Computed values

HfZn (P4/mmm)
functional: r2SCAN+SOC
volume: 17.6 Å³ per atom

SrAuAl3 (I4mm)
functional: r2SCAN
ΔEf: -0.55 eV atom⁻¹

Mo3Cu (P2/m), lattice fixed to that of Mo3Ag
functional: HSE12s
DOS within ~0.2 eV of EF: 0.579 states/eV per atom
average Fermi velocity: 4.473 10⁵ m/s

NbTa2Mo (F-43m)
functional: BLYP
ΔEf: -0.06 eV atom⁻¹

SrAgCuGe2 (I-4m2)
functional: PET-OMAD-S (machine-learned potential)
frequency of the lowest Γ-point optical mode (negative values denote imaginary frequencies): 50.33 1/cm

La2Co5PtAl4 (Cmmm)
functional: PBEsol
bulk elastic modulus: 136 GPa

AuZn2Al (I-4m2)
functional: PBEsol
volume: 15.1 Å³ per atom

AgSn3 (P4/mmm)
functional: HSE06
ΔEf: 0.14 eV atom⁻¹

LaCN2F (P2_1/m)
functional: SCAN+rVV10
ΔEf: -1.99 eV atom⁻¹

Cd4HgO5 (I4/m)
functional: MACE-MPA-0 (machine-learned potential)
isotropic shear modulus μ (Hill approximation): 32.71 GPa
Hill Young's modulus EH: 89.91 GPa
single-crystal elastic constant C11: 151.6 GPa
single-crystal elastic constant C12: 93.37 GPa
single-crystal elastic constant C13: 103.9 GPa
single-crystal elastic constant C33: 171.9 GPa

Pd2AgSn (P4/mmm)
functional: r2SCAN
DOS within ~0.2 eV of EF: 0.432 states/eV per atom

ordered Mg0.5Zn0.5S (P-4m2)
functional: OFR2
volume: 20.8 Å³ per atom

ordered Mg0.5Zn0.5In2O4 (F-43m)
functional: PET-OMAD-S (machine-learned potential)
frequency of the lowest Γ-point optical mode (negative values denote imaginary frequencies): 76.18 1/cm
lattice thermal conductivity (κxx + κyy + κzz)/3 at room temperature: 15.90 W/m-K
average κL at room temperature (isotopically pure): 16.04 W/m-K

SrCaSe4 (P2/c)
functional: r2SCAN
volume: 28.7 Å³ per atom

RbAgH3 (I4/mmm)
functional: HSE06
bulk elastic modulus: 13 GPa

Al5Ni (P4/mmm)
functional: OFR2
volume: 14.5 Å³ per atom